Simulation summary

Task: estimate the DFT (LDA) result for SnMgSe<sub>2</sub> (P6<sub>3</sub>mc, hexagonal) (remark: without LO-TO splitting).
Answer: highest-frequency Γ mode without LO–TO splitting 316 cm⁻¹

Q: What does DFT-PBEsol give for La<sub>2</sub>AsSe (P4/mmm, tetragonal)?
A: The bulk elastic modulus is 76 GPa.

Q: What does DFT-HSE06 give for Rb2CsTcO4 (I-4) (remark: doubtful)?
A: The harmonic mean of the directional hole effective masses is 8.577 m₀.

Task: estimate the DFT-r2SCAN result for Sr2SnO2Se2 (C2/m).
Answer: mean atomic volume 21.5 Å³/atom